tetragonal Ag4Zn5 (I4/mmm), In-on-Zn substitution (In_Zn) (next to 4 Ag and 8 Zn), 1 in 15
functional: DFT-PBEsol
energy of substitution: 0.4 eV

trigonal ScHf2B6 (P-31m), W-on-Hf substitution (W_Hf), 1 in 12
functional: DFT-PBEsol
energy of substitution: 1.4 eV

tetragonal cadmium diarsenide (CdAs2) (I4122), Ru-on-Cd substitution (Ru_Cd), 1 in 8
functional: MS2
remark: doubtful: it includes the strain energy of another functional's geometry
energy of substitution: 2.1 eV

monoclinic Mg5In (C2), Au-on-Mg substitution (Au_Mg) (site 5 of 5), 1 in 50
functional: TM
remark: doubtful: it includes the strain energy of another functional's geometry
energy of substitution: -0.7 eV

orthorhombic barium peroxide (BaO2) (Cmce), S-on-O substitution (S_O) (site 1 of 2), 1 in 16
functional: PBEsol+D3
remark: doubtful: it includes the strain energy of another functional's geometry
energy of substitution: 0.6 eV

tetragonal Ba2MgGe2O7 (P-421m), Cl-on-O substitution (Cl_O) (next to 1 Ge), 1 in 14
functional: r2SCAN+D3(BJ)
remark: doubtful: it includes the strain energy of another functional's geometry
energy of substitution: 3.3 eV

hexagonal ScTaN2 (P63/mmc), Sb-on-Sc substitution (Sb_Sc), 1 in 8
functional: DFT (r2SCAN)
remark: doubtful: it includes the strain energy of another functional's geometry
energy of substitution: 8.5 eV

A15 Nb3Ge (Pm-3n), Sb substituting for Nb, 1 in 24
functional: DFT (r2SCAN)
energy of substitution: 0.3 eV

Tl2ZrBr6 (R-3), Pb substituting for Tl, 1 in 8
functional: optB86b-vdW
remark: doubtful: it includes the strain energy of another functional's geometry
energy of substitution: 1.2 eV

orthorhombic CsKMgPb (Ama2), Ba-on-K substitution (Ba_K), 1 in 8
functional: DFT (r2SCAN)
energy of substitution: -0.3 eV

Ni2Zn3Ge (Fd-3m), Pt substituting for Ni, 1 in 8
functional: DFT-PBEsol
energy of substitution: -0.1 eV

monoclinic tritin tetroxide (Sn3O4) (P21/c), Hf-on-Sn substitution (Hf_Sn) (6-fold site), 1 in 12
functional: DFT (LDA)
remark: doubtful: it includes the strain energy of another functional's geometry
energy of substitution: -5.3 eV

rhombohedral Ca2Mg3Ga (R-3m), Sn-on-Ga substitution (Sn_Ga), 1 in 4
functional: PET-MAD-S 1.6 (machine-learned potential)
energy of substitution: -0.6 eV

trigonal In2Al2As3Sb (P3m1), S-on-Sb substitution (S_Sb), 1 in 4
functional: DFT-PBEsol
energy of substitution: -0.6 eV

monoclinic SrSn5Te6 (C2/m), Ga-on-Sn substitution (Ga_Sn) (site 3 of 3), 1 in 15
functional: DFT-PBEsol
remark: doubtful
energy of substitution: 0.4 eV

monoclinic SnPtS3Se (Cm), As-on-Se substitution (As_Se) (next to 3 Sn), 1 in 6
functional: vdW-DF-cx
remark: doubtful: it includes the strain energy of another functional's geometry
energy of substitution: 1.5 eV

tetragonal ZrTiPd2Cu2Al2 (P-4m2), W-on-Ti substitution (W_Ti), 1 in 4
functional: hybrid DFT (HSE06)
energy of substitution: 2.4 eV

trigonal TaMo3S7Se (P3m1), P-on-S substitution (P_S) (site 3 of 7), 1 in 28
functional: DFT (r2SCAN)
remark: doubtful: it includes the strain energy of another functional's geometry
energy of substitution: 2.2 eV

Hf2S (P63/mmc), Sb substituting for Hf, 1 in 16
functional: DFT (r2SCAN)
energy of substitution: 1.7 eV

α-Cu3V2O8 (P-1), B substituting for Cu (5-fold site), 1 in 6
functional: DFT (r2SCAN)
energy of substitution: -3.0 eV

silicon monotelluride (SiTe), Ga-on-Si substitution (Ga_Si) in a sheet, 1 in 18
functional: DFT (r2SCAN)
remark: doubtful
energy of substitution: -0.6 eV

trigonal Al5BN3As3 (P3m1), Se-on-As substitution (Se_As) (site 3 of 3), 1 in 12
functional: hybrid DFT (HSE06)
energy of substitution: -0.3 eV

IrAg2Zn5 (C2/m), Fe substituting for Ir, 1 in 4
functional: DFT-PBEsol
energy of substitution: 1.0 eV

orthorhombic Cu2CdSiS4 (Pmn21), As-on-Cu substitution (As_Cu), 1 in 8
functional: SCAN+rVV10
remark: doubtful: it includes the strain energy of another functional's geometry
energy of substitution: 2.8 eV